Calculated properties

With r2SCAN meta-GGA, we obtain for tetragonal Sc4Pd4Cu4Ga2AlIn (I-42m, #121) a calculated band gap E_g of 0.0 eV.
With HSE06 hybrid DFT, we obtain for hexagonal Zr6CuP2 (P-62m, #189) a calculated band gap E_g of 0.0 eV.
With HSE06 hybrid DFT, we obtain for cubic YCuO3 (Pm-3m, #221) (in the unit cell of LaCuO3) a calculated band gap E_g of 0.0 eV.
Calculations on NaF5 (I41/amd) with r2SCAN meta-GGA yield a calculated band gap E_g of 1.3 eV.